We ran TASK on r2SCAN geometries on 3C-SiC:Bi (F-43m, 1.56% of C sites, [Bi] = 7.6×10²⁰ cm⁻³) (periodic array of neutral dopants, at the undoped r2SCAN lattice, no spin-orbit coupling) (remark: not checked against measurements; the valence band edge is ill-defined) and found that its calculated mean energy of the second-lowest impurity band in the gap (above the valence band edge) is 0.42 eV, its calculated bottom of the second-lowest impurity band in the gap (above the valence band edge) is 0.22 eV, its calculated top of the second-lowest impurity band in the gap (above the valence band edge) is 0.59 eV, its filling of the second-lowest impurity band in the gap is 100 %, its share on Bi of the second-lowest impurity band in the gap is 27 % and its share on Bi's neighbors of the second-lowest impurity band in the gap is 13 %.
When the dissociation of adsorbed SiH3SiHSiH3 into adsorbed SiH3SiH and SiH3 on the Si-terminated NbSi2(10-12) surface is calculated with RPBE//rev-vdW-DF2 (remark: not checked against measurements), the reaction energy (each species adsorbed separately) is -0.36 eV.
We ran transition-state theory with Eckart tunneling on r2SCAN-D4//ωB97X-D3(BJ) on the gas-phase protolysis Pt(MeCp)(CH3)3 + HCl → Pt(CH3)3Cl + MeCpH (MeCpH: 1-methylcyclopentadiene) (remark: the same calculation in ωB97M-V missed its lab check on rates; a lower saddle may exist) and found that its log10 of the rate constant in cm³ molecule⁻¹ s⁻¹ (100 °C, high-pressure limit) is -20.7, its log10 of the rate constant in cm³ molecule⁻¹ s⁻¹ (200 °C, high-pressure limit) is -19.2, its log10 of the rate constant in cm³ molecule⁻¹ s⁻¹ (300 °C, high-pressure limit) is -18.2 and its log10 of the rate constant in cm³ molecule⁻¹ s⁻¹ (400 °C, high-pressure limit) is -17.4.
We ran r2SCAN ΔSCF on r2SCAN+rVV10 geometries on a C atom (bonded to H and 2 C, and to Ni of the surface; one of 2 alike) of intact adsorbed thiophene on bare NiAl (110) substrate (coverage 1.08 per nm²) (remark: not checked against measurements) and found that its core-level C 1s binding-energy shift (relative to C bonded to H and 2 C in gaseous thiophene, after adding the adsorbate-free surface's work function) is -1.23 eV, its initial-state part of the C 1s shift (relative to C bonded to H and 2 C in gaseous thiophene, after adding the adsorbate-free surface's work function) is 1.86 eV and its final-state (screening) part of the C 1s shift (relative to C bonded to H and 2 C in gaseous thiophene, after adding the adsorbate-free surface's work function) is -3.09 eV.
When a freestanding 2.98-nm-thick (0001)-oriented thin film of tungsten carbide (P-6m2, hexagonal) (21 atomic layers, both faces W-terminated) is calculated with PBEsol on rescaled r2SCAN geometries, the density of states at the Fermi level is 0.190 states/(eV atom).
When monoclinic P21/c HfO2 co-doped with Sc (6.25%) and Ta (6.25%) on the cation sublattice (stress-free, one quasi-random Hf28Sc2Ta2O64 cell) is calculated with r2SCAN+rVV10, the mean static permittivity (at fixed strain) is 17.8, the lowest principal static permittivity (at fixed strain) is 14.5, the middle principal static permittivity (at fixed strain) is 18.6 and the highest principal static permittivity (at fixed strain) is 20.3.
When the reaction Zr(NMe2)4 → ZrC8H24N4(H)* (in which the surface's O-H bond parts, with what it took from the surface in brackets; Zr(NMe2)4 = tetrakis(dimethylamido)zirconium) on amorphous HfO2 with 6.7 OH/nm² (1.19 nm² cell, gas at 10 Pa) is calculated with transition-state theory on HSE06-D3(BJ)//r2SCAN+rVV10 (remark: r2SCAN+rVV10 missed its lab check on sticking probabilities; from a constrained structure, not a true saddle; one patch of a glass that a learned potential made; the product can fall back, so it assumes a further step that takes 1 s; with estimated vibrations), the log10 of the net rate per site in s⁻¹, ignoring competing reactions (150 °C) is 4.2, the log10 of the net rate per site in s⁻¹, ignoring competing reactions (250 °C) is 4.1, the log10 of the net rate per site in s⁻¹, ignoring competing reactions (350 °C) is 2.3 and the log10 of the net rate per site in s⁻¹, ignoring competing reactions (450 °C) is -0.9.
We ran scalar-relativistic CCSD(T) on an isolated pair of neutral Zn and Zr atoms (lowest electronic state found, classical scattering by the repulsive part of the potential, by centre-of-mass energy) (remark: not checked against measurements; less sure, as one determinant describes the pair poorly) and found that its momentum-transfer cross section (at 100 eV) is 4.10 Å², its momentum-transfer cross section (at 300 eV) is 2.51 Å², its momentum-transfer cross section (at 1000 eV) is 1.40 Å² and its momentum-transfer cross section (at 3000 eV) is 0.747 Å².